Calculations on monoclinic PtAuAg10 intermetallic (space group Cm) with vdW-DF (remark: doubtful: it includes the strain energy of another functional's geometry) yield an energy of formation of 0.1 eV per atom.
With GGA-PBEsol, we obtain for MnP-type PtGe(110) (space group Pnma) (slab thickness = 9.4 Å) a density of states within about 0.2 eV of the Fermi level of 0.428 states/eV per atom.
Calculations on lithium incorporated on the gallium sublattice in tetragonal MgLa2Ga2 intermetallic (space group P4/mbm) (substitution level 1/12) with r²SCAN yield a lattice constant a of 7.666 Å, a lattice constant c of 4.638 Å, a mean distance from the doped site to its nearest neighbour of 2.764 Å and a change in volume per atom of 0.710 %.
With DFT-LDA, we obtain for tetragonal nickel hafnium arsenide NiHfAs2(100) (space group P4/nmm) (slab thickness = 9.5 Å) a density of states within about 0.2 eV of the Fermi level of 0.694 states/eV per atom.
Calculations on a (001)-oriented surface of tetragonal Ti2Rh3 intermetallic (space group I4/mmm) (slab thickness = 22.4 Å) with DFT-LDA yield a work function of 4.7 eV.
Calculations on tetragonal ordered Mg0.4Zn0.6S (space group I-4m2) with HSE yield a calculated band gap of 3.7 eV.
With r²SCAN, we obtain for mercury incorporated on the copper sublattice in orthorhombic sodium copper zirconium sulfide NaCuZrS3 (space group Cmcm) (substitution level 1/6) a lattice constant a of 3.707 Å, a lattice constant b of 13.08 Å, a lattice constant c of 9.903 Å, a mean distance from the doped site to its 4 nearest neighbours of 2.490 Å and a change in volume per atom of 2.198 %.
With r²SCAN, we obtain for the (110) surface of TiPt2CuAl2 (space group P2/m) (11.3 Å film) a surface energy of 0.8 J/m².